Within LDA, 2H-SiC (space group P63mc) (started as wurtzite) is found to have an energy relative to the P63mc (form 1) phase of 3.00 meV atom⁻¹.